Computed values

Within r2SCAN+U, Ni2ScNbO6 [P4/nmm] is found to have a calculated density of 4.24 g/cm³ and a decomposition energy ΔEd (compound minus competing phases) of 258 meV per atom.
MnTaNb2S6 [P6322] was studied in r2SCAN+rVV10, where its net magnetization equals 0.4 μB/atom.
Within r2SCAN+DMFT at 600 K with a fixed double counting, Ti2Fe3IrSi2 [Pn-3m] (double counting: fixed, bands: r2scan, kelvin: 600) is found to have a magnetic-ion character at the poorer band edge in DMFT, set to 0 if gapless or if a wide band determines the gap of 0.00 %.
Within r2SCAN+rVV10, YBiIrO5 [P21/c] is found to have a calculated density of 9.80 g/cm³, a decomposition energy ΔEd (compound minus competing phases) of 72 meV per atom, an E_coh per atom of 5.56 eV atom⁻¹ and an electronic DOS g(EF) of 0.32 per eV per atom.
Within DFT-r2SCAN, the (10-12) surface of ZrTi2C3 [P-3m1] is found to have a work function of 4.3 eV.
Within DFT-r2SCAN, Li5SbSe [P63/mmc] is found to have a bulk modulus B0 of 31 GPa.
Within r2SCAN+rVV10, CuPtMo2S6 [C2221] is found to have a calculated density of 6.14 g/cm³, a decomposition energy ΔEd (compound minus competing phases) of 45 meV per atom, an E_coh per atom of 4.78 eV atom⁻¹ and an electronic DOS g(EF) of 0.23 per eV per atom.
Zr2OSe3 [C2/m] was studied in r2SCAN+rVV10, where its volume equals 21 Å³ per atom.
Within DFT-r2SCAN, ZnMo3O7 [R3] is found to have a net magnetization of 0.0 μB/atom.
Within DFT-r2SCAN, PdGaAl [R-3m] is found to have a volume of 17 Å³ per atom.
The (0 0 1) surface of Re3Se4F [C2/m] was studied in r2SCAN+rVV10, where its surface formation energy equals 0.4 J/m2.
Within r2SCAN+rVV10, FeScGeSe5 [P21/m] is found to have a largest atom-resolved magnetic moment of 3.30 μB, a saturation magnetization of 0.00 T and an energy of the lowest non-ferromagnetic order relative to the ferromagnetic state of -321 meV per magnetic atom.
MgCo2Si4O10F2 [P-1] was studied in r2SCAN+U+rVV10, where its formation energy from the elements equals -2.8 eV atom⁻¹.
Within DFT-PBEsol, V2Ru3Sb [P-3m1] (remark: the magnetic order is undecided) is found to have a net magnetization of 0.2 μB/atom.
Within r2SCAN+rVV10, Bi2ZnZrO6 [Pc] is found to have a calculated density of 7.62 g/cm³, a decomposition energy ΔEd (compound minus competing phases) of 111 meV per atom and an E_coh per atom of 5.02 eV atom⁻¹.
Within DFT-r2SCAN, the (10-11) surface of yttrium oxycyanamide [P-3m1] is found to have a surface formation energy of 0.8 J/m2.